Computed values

We ran DFT-HSE06 on a Ga dangling bond (backed by two As and one O) with added SH near the interface of Al2O3 on cation-terminated In0.5Ga0.5As(001) (0.4 Å into In0.5Ga0.5As from interface 1 (cation-terminated top (001) face of In0.5Ga0.5As, in contact with Al2O3)) (remark: one site in one model; shallow levels aren't counted; a lower structure may be missing) and found that its stable charge across the gap of In0.5Ga0.5As is 0.00 e.